Simulation summary

gallium nitride, neutral interstitial N (N_i), supercell size: 36 atoms by LDA -> total spin magnetic moment of the cell 1 Bohr magnetons, max. atomic spin moment m_s 0.358 Bohr magnetons